Crystal, Symmetry, Case, Theory, Remark, Result
rhombohedral ordered YP₀.₈Sb₀.₂, R-3m, "silicon dopant on a phosphorus site (site 1 of 2), substitution level 1/12", DFT-PBEsol, -, density of states within about 0.4 eV of the Fermi energy 0.236 states/eV per atom
hexagonal KPbP, P6₃mc, "(11-20) surface plane, thickness t = 4.1 Å", DFT-PBEsol, -, surface energy γ 0.39 J/m²
trigonal SrCu₂Se₂, P-3m1, -, rev-vdW-DF2, doubtful: it includes the strain energy of another functional's geometry, formation enthalpy -0.81 eV/atom
CoPtNiSi3, R3m, -, DFT-HSE06, doubtful: it includes the strain energy of another functional's geometry, formation enthalpy -0.28 eV/atom
rhombohedral Co₃PtAl₄, R3, -, r2SCAN+rVV10, -, "density of states within about 0.4 eV of the Fermi energy 0.591 states/eV per atom; spin polarisation in the vicinity of the Fermi level -33.20 %; largest on-site spin moment 0.967 Bohr magnetons; energy of mixing ΔE_mix (reference states: PtAl and CoAl, both in space group P213) -18.32 meV per atom"
YV2Al4, I4/mmm, "(101) surface, 12.3 Å film", DFT-PBEsol, -, surface energy γ 1.91 J/m²
rhombohedral ScCuOS, R-3m, "(11-20) surface plane, thickness t = 5.4 Å", DFT-r2SCAN, -, EA 3.31 eV
orthorhombic Zr₄IrPt₇Ag₄, Immm, pair arrangement: intermediate, DFT-HSE06, -, density of states within about 0.4 eV of the Fermi energy 0.309 states/eV per atom
rhombohedral SrCrF₆, R-3m, "(11-20) surface plane, thickness t = 3.6 Å", DFT-r2SCAN, -, largest on-site spin moment 1.944 Bohr magnetons
cubic MnRhTe, F-43m, "(110) surface plane, thickness t = 4.3 Å", WC, doubtful: it includes the strain energy of another functional's geometry, surface energy γ 1.12 J/m²
tetragonal Mg₂Sc₂Cu, I4/mmm, -, DFT-r2SCAN, -, density of states within about 0.2 eV of the Fermi energy 0.633 states/eV per atom
orthorhombic ordered Na₀.₇₅Li₀.₂₅PoSeS, C222, -, PET-MAD-S 1.6 (machine-learned potential), -, shear sound speed (polycrystalline) 1.990 km s⁻¹; elastic Debye temperature θ_D 225.9 K
Ga4PAs3, Pm, "neutral As interstitial, 32-atom cell", DFT-r2SCAN, -, computed electronic gap between occupied and empty levels 0.000 eV
monoclinic HfSi₂, P2₁/m, -, PET-OMAD-S (machine-learned potential), -, K_0 133 GPa
rhombohedral Sr₃Pt, R-3c, -, DFT-r2SCAN, -, lattice parameter along the a axis 7.446 angstrom; c-axis lattice parameter 21.43 angstrom; D_calc 4.433 g/cm3; average distance from each atom to its closest neighbor 3.018 angstrom; mean Pt–neighbor distance (6 nearest neighbors) 3.018 angstrom
cubic AuSnBi, F-43m, -, DFT-PBEsol, -, ⟨v_F⟩ 7.645 10⁵ m/s